Within DFT-HSE06, monoclinic AuO in C2/c, no. 15 (remark: doubtful: the average over energy may be far from the value at the Fermi level itself, and can even change the other way) is found to have a density of states N(E) averaged over approximately EF ± 0.4 eV of 0.087 states/eV per atom. A neutral O interstitial in Ca4La2As3O2 in I4/mmm (44-atom cell, from the pure elements) was studied in DFT-PBEsol, where its formation energy E_f equals -4.9 eV. Pb substituting for Al in CoAl2 in P4/mmm (1 in 16) was studied in BEEF-vdW (remark: doubtful: it includes the strain energy of another functional's geometry), where its substitutional energy equals 2.2 eV. Within DFT-HSE06, the (10-11) surface of FeNi6 in R-3 (12.3 Å film) (remark: doubtful: the run may have ended in a false, metastable or unconverged electronic or spin state) is found to have a work function φ of 4.1 eV. A (001)-oriented surface of pyrite-type ZnO2 (slab thickness = 4.9 Å) was studied in HSE12 (remark: doubtful: it includes the strain energy of another functional's geometry), where its surface energy per unit area equals 0.6 J/m^2. Within DFT-r2SCAN, monoclinic LuWO4 in C2/c, no. 15 is found to have a ΔHf of -2.9 eV atom⁻¹. A (100)-oriented surface of tetragonal FePd2Ni5 in I4/mmm, no. 139 (slab thickness = 3.6 Å) was studied in PBEsol+DMFT, where its largest paramagnetic-state d-shell local moment at long times equals 2.825 μ_B and its largest unscreened (instantaneous) d-shell local moment equals 2.941 μ_B. An Y_Ti center in Heusler TiCo2Al in Fm-3m, no. 225 (1-in-8 replacement) was studied in DFT-r2SCAN, where its density of states N(E) averaged over approximately EF ± 0.4 eV equals 0.379 states/eV per atom, its spin polarization around the Fermi energy equals 75.26 %, its net spin magnetic moment per cell equals 7 μ_B and its maximum atom-resolved spin moment equals 0.781 μ_B.